Simulation summary

We ran HISS on a (10-10)-oriented slab of GaMo2C (approximately 8 Å thick) and found that its calculated band gap is 0.00 eV.
We ran DFT-PBEsol on the HgPb2S2I2(0 1 0) surface (C2/m, #12) (d_slab = 8.9 Å) and found that its calculated band gap is 2.11 eV.
When a (10-10)-oriented slab of AlZn2Pd6La3 (film thickness ~10 Å, plane indexed on the ordered lattice) is calculated with hybrid DFT (HSE06), the calculated band gap is 0.00 eV.
When the Al5Ni2Nb(1 0 0) surface (I4/mmm, #139) (d_slab = 5.9 Å) is calculated with HISS, the calculated band gap is 0.00 eV.
We ran SOGGA11 on GaRuCaSr (Pm, #6) and found that its calculated band gap is 0.00 eV.
We ran GW (G₀W₀@r²SCAN) on a 2D form of CdI2-type VBr2 (layer count 2) (remark: not the ground state) and found that its calculated band gap is 4.32 eV.
When the VInSe2(11-20) surface (P-6m2, #187) (d_slab = 6.6 Å) is calculated with DFT-PBEsol, the calculated band gap is 0.00 eV.
When the AuTi6As2(10-10) surface (P-62m, #189) (d_slab = 12.1 Å) is calculated with DFT (r2SCAN), the calculated band gap is 0.00 eV.
We ran r²SCAN+SOC on the (001) surface of ScIrAl2 (Cmcm) (10.5 Å film) and found that its calculated band gap is 0.00 eV.
We ran DFT (r2SCAN) on Ag2HPS4 (P1, #1) and found that its calculated band gap is 2.25 eV.
When the MoTa5(10-10) surface (P-3m1, #164) (d_slab = 12.0 Å) is calculated with DFT (LDA), the calculated band gap is 0.00 eV.
We ran DFT-PBEsol on the MoW4Ta(10-10) surface (P-3m1, #164) (d_slab = 11.7 Å) and found that its calculated band gap is 0.00 eV.